{"compound": "reaction MoCp(NO)* → Mo(NO)* + (Cp)* on Mo(111)", "method": "harmonic transition-state theory on rev-vdW-DF2", "remark": "this method missed its lab check on barriers; a reactant or product has no intact minimum", "log10 of the backward rate constant in s⁻¹ (300 °C, per site at unit coverages)": 8.4}